Compound  Symmetry  System  Functional  Remark  Result
hexagonal Sn2Ga3PdZn3  P-62m, hexagonal  -  PET-MAD-S 1.6 (machine-learned potential)  doubtful: it relaxed to a cell whose proportions differ from the given one's by over 8%  frequency of the lowest Γ-point optical mode (negative values denote imaginary frequencies) 32.59 cm⁻¹
monoclinic SnCdS  P21/m, monoclinic  -  DFT (PBEsol)  -  frequency of the lowest Γ-point optical mode (negative values denote imaginary frequencies) 38.50 cm⁻¹
Mg4As2N  I4/mmm  -  DFT (PBEsol)  -  frequency of the lowest Γ-point optical mode (negative values denote imaginary frequencies) 101.6 cm⁻¹
tetragonal ordered Sn0.25Ge0.5Si0.25S2  P-4, tetragonal  -  MACE-MPA-0 (machine-learned potential)  -  frequency of the lowest Γ-point optical mode (negative values denote imaginary frequencies) 55.74 cm⁻¹
rhombohedral ZnCN2  R-3m, rhombohedral  -  DFT (PBEsol)  -  frequency of the lowest Γ-point optical mode (negative values denote imaginary frequencies) 180.0 cm⁻¹; strong-absorption onset (α = 10 μm⁻¹) 3.924 eV; optical reflectivity at a wavelength of 589 nm 18.00 %; refractive index n (λ = 589 nm) 2.474; optical extinction coefficient at a wavelength of 589 nm 0.000; refractive index n (λ = 193 nm) 1.909
tetragonal In8AuSc2  P4/mmm, tetragonal  -  DFT (PBEsol)  -  frequency of the lowest Γ-point optical mode (negative values denote imaginary frequencies) 39.86 cm⁻¹
triclinic C18H12N6NiS4  P-1, triclinic  at 2 GPa  r2SCAN+D3(BJ)  -  frequency of the lowest Γ-point optical mode (negative values denote imaginary frequencies) 52.49 cm⁻¹
rhombohedral InNaO2  R-3m, rhombohedral  -  DFT (PBEsol)  -  frequency of the lowest Γ-point optical mode (negative values denote imaginary frequencies) 146.6 cm⁻¹; average high-frequency dielectric constant 3.916; orientationally averaged refractive index in the long-wavelength limit 1.979; signed birefringence (nε − nω) -0.234
Cr2CuN  Pmmn  -  PET-OMat-S (machine-learned potential)  -  frequency of the lowest Γ-point optical mode (negative values denote imaginary frequencies) -33.52 cm⁻¹
tetragonal Fe5ZrSc4  P4/mmm, tetragonal  -  MACE-MPA-0 (machine-learned potential)  -  frequency of the lowest Γ-point optical mode (negative values denote imaginary frequencies) 50.83 cm⁻¹
tetragonal ordered Ga0.2Al0.8P0.8As0.2  I-4, tetragonal  -  MACE-MPA-0 (machine-learned potential)  -  frequency of the lowest Γ-point optical mode (negative values denote imaginary frequencies) 120.2 cm⁻¹
BaZnCd6  P4/mmm  -  HSE06 hybrid DFT  -  frequency of the lowest Γ-point optical mode (negative values denote imaginary frequencies) 39.38 cm⁻¹